DFT results

PBE run on PdCuAu (P2/m), 1 + 1 superlattice (remark: doubtful: it includes the strain energy of another functional's geometry) finished: formation enthalpy = -0.04 eV per atom
PET-MAD-S 1.6 (machine-learned potential) run on BInP2 (P-4m2) finished: formation enthalpy = -0.04 eV per atom